Computed values

(100) facet of LiF, ligand transfer F* + AlCl2(CH3) → Cl* + AlFCl(CH3), which hands Cl to a top Li atom (originally bonded to 5 F), surface unit cell of 1.18 nm² | r2SCAN+rVV10 | d_Cl-Li (new bond, product) 2.37 angstrom